First-principles data

Calculations on the F-for-O substitution in amorphous Ga-Zn oxide with 1 Ga to every 1 Zn (O site, originally CN = 4 with r(Ga–O) = 1.92, 1.96 Å and r(Zn–O) = 2.00, 2.21 Å) with r²SCAN (remark: a learned potential made the glass; not checked against measurements; one site in one model) yield a Fermi level, counted upwards from the conduction band minimum, at which the ion takes two electrons and parts into a neutral O vacancy and a distant ion (charge +1) of 0.70 eV.
Calculations on an O vacancy adjacent to a H interstitial (V_O–Hᵢ) in θ-Al₂O₃ (charge 0, spin 1/2, on the O site with 3 Al at a mean 1.79 Å, about Cs symmetry, nucleus: H with 3 Al at 1.72 to 1.93 Å, part of the defect, 1.91 Å from the atom with the most spin) with HSE06 (remark: this charge is never the stable one) yield an isotropic ¹H hyperfine coupling a of 141 MHz, an axial ¹H hyperfine coupling b (A∥ = a + 2b) of 18.5 MHz, a net spin on the atom (in its Voronoi cell) of 0.194 electrons, a net s spin on the atom (in its PAW sphere) of 0.036 electrons and a net p spin on the atom (in its PAW sphere) of 0.008 electrons.
With harmonic transition-state theory on RPBE//rev-vdW-DF2, we obtain for the reaction HI* → H* + I* on Al/Ni-terminated NiAl(110) precovered with 7.5 I per nm² (lateral cell area: 0.94 nm²) (remark: the layer rearranges into a higher form than its reference, and a lower one may exist; the barrier may be too high, as the path starts above the reactants' lowest state) a log10 of the backward rate constant in s⁻¹ (300 °C, per site at unit coverages) of 8.3.
With LAK on r2SCAN geometries, we obtain for an O atom (bonded to 2 In and 2 Zn; 3.75 Å from the defect) at interstitial H (charge -1; as a hydroxyl; nearest metals Ga at 2.3 Å, Ga at 2.4 Å, In at 2.8 Å, In at 2.8 Å and Zn at 2.9 Å) in amorphous In-Ga-Zn oxide (In:Ga:Zn = 1:1:2) (remark: such values missed their lab check; a learned potential made the glass; it may ionize in a larger cell; metals trap two of the electrons, and in HSE06 such forms are almost never as stable as charge +1; includes a lasting rearrangement of the glass) a quadrupole coupling C_Q of ¹⁷O of 2.55 MHz.